Calculated properties

NaSb (P21/c) was studied in r2SCAN+rVV10, where its shear modulus equals 11.1 GPa, its Young's modulus equals 28.7 GPa, its Poisson ratio equals 0.30, its density equals 4.12 g/cm³, its hydrostatic bulk modulus equals 23.6 GPa and its universal anisotropy index equals 0.49. Experimentally, it has a density of 4.03 g/cm³ (monoclinic, calculated from crystal structure). Within r²SCAN, the lanthanum aluminum silicide La$_2$AlSi (#38) is found to have a bulk modulus of 57 GPa. Within r²SCAN, Rb$_2$Sb$_4$O$_{11}$ (#12) is found to have a shear modulus of 42.7 GPa, a Young's modulus of 109 GPa, a Poisson ratio of 0.28, a density of 5.15 g/cm³, a hydrostatic bulk modulus of 79.2 GPa and a universal anisotropy index of 0.82. Within r²SCAN, the sodium thallium rhodium fluoride Na$_2$Tl$_3$RhF$_9$ (#164) is found to have an energy above hull of 62 meV/atom, a cohesive energy of 3.65 eV/atom, a density of 6.49 g/cm³ and a formation energy with spin-orbit coupling of -2.163 eV/atom. Within r2SCAN+rVV10, AgGaSe2 (Pmn21) is found to have a nearest neighbours (Ga–Se) of 2.30 Å and a nearest neighbours (Ag–Se) of 2.60 Å. Sr6Bi2AsN (P21/c) was studied in r2SCAN+rVV10, where its shear modulus equals 21.3 GPa, its Young's modulus equals 54.2 GPa, its Poisson ratio equals 0.27, its density equals 5.18 g/cm³, its hydrostatic bulk modulus equals 39.0 GPa and its universal anisotropy index equals 0.34. TaNbMo$_2$ intermetallic (#123) was studied in r²SCAN, where its shear modulus equals 79.7 GPa, its Young's modulus equals 215 GPa, its Poisson ratio equals 0.35, its density equals 11.6 g/cm³, its hydrostatic bulk modulus equals 235 GPa and its universal anisotropy index equals 0.68. Ag3Zn2Ga (Cmcm) was studied in r²SCAN, where its absorption of a small sphere in water (400 to 700 nm) equals 9.0 μm²/μm³ and its absorption of a small sphere in water (700 to 1350 nm) equals 2.1 μm²/μm³. TiVRu$_2$ intermetallic (#225) was studied in r²SCAN, where its interband ε2 (0.5 eV) equals 69, its interband ε2 (0.75 eV) equals 58, its interband ε2 (1 eV) equals 32, its interband ε2 (1.25 eV) equals 25, its interband ε2 (1.5 eV) equals 27 and its interband ε2 (2 eV) equals 44. the sodium arsenide Na$_3$As (#185) was studied in r2SCAN shifted to the HSE06 gap, where its calculated onset above band gap equals 0.07 eV, its onset of direct absorption at 10 per μm equals 2.25 eV, its direct absorption at 589 nm equals 9.0 per μm and its efficiency of an ideal solar cell 0.5 μm thick by direct absorption equals 22.4 %. Within r2SCAN+U, the sodium yttrium vanadium fluoride Na$_2$YVF$_8$ (#65) is found to have a nearest neighbours (V–F) of 1.89 Å, a nearest neighbours (Y–F) of 2.12 Å and a nearest neighbours (Na–F) of 2.25 Å. Within r²SCAN, Ba$_2$Sr$_6$IrPt intermetallic (#225) is found to have an interband ε2 (3 eV) of 5.6 and an interband ε2 (5 eV) of 1.6.